Calculated properties

compound & symmetry & system & method & remark & electron effective mass m* [m_e] & expt. \\
\hline
rutile SnO2 & - & at 3 GPa & DFT-LDA & - & 0.20 & SnO2 (P42/mnm) at ambient pressure: electron mass = 0.3 m_e (density-of-states) \\
Cs1 La1 S2 & R-3m & - & TASK & - & 0.67 & - \\
Ca1 P2 Zn2 & P-3m1 & -3% uniaxial strain along [0001] & RPBE+D3 & - & 0.33 & - \\
zinc-blende BP & F-43m & +2.4% uniaxial strain along [001] & r2SCAN meta-GGA & - & 0.30 & unstrained BP (zincblende, F-43m): electron mass = 0.67 m_e (300 K) \\
B1 N1 & F-43m & +2.4% uniaxial strain along [110] & DFT (PBEsol) & - & 0.38 & - \\
S1 Sr1 & Fm-3m & on the lattice of CaS & revPBE & - & 0.38 & - \\
C2 Hf1 Si1 & R3m & +1% uniaxial strain along [0001] & optB88-vdW & doubtful & 0.59 & - \\
ordered Cs0.25K0.75F & Pm-3m & - & DFT (PBEsol) & - & 0.50 & - \\
cubic BAs & F-43m & +2.4% biaxial strain in the (111) plane, other dimensions held & r2SCAN meta-GGA & - & 0.30 & - \\
Al1 Cu3 In2 O6 & C2/m & - & DFT (PBE) & - & 0.54 & - \\
Ga1 N2 Y1 & P3m1 & - & GLLB-SC & - & 0.18 & - \\
B3 BeTe & - & +2% uniaxial strain along [111], other dimensions held & mBJ & - & 0.41 & - \\